{"formula": "BaPtIn2", "sg": "P21/m, No. 11", "xc": "GGA-PBEsol", "atomic volume [A^3/atom]": 25.7}